Simulation summary

Crystal, Case, Functional, Remark, Binding energy to a neighboring Cu vacancy (positive = attractive) [eV]
W at an Cu site in a-Cu50Zr50, averaged over the different sites, RPBE on r2SCAN geometries, not checked against measurements; a learned potential made the glass; some hops differ from the host atom's; only 1 site gave a value; sites were chosen for an easy hop of the host's atom, 0.15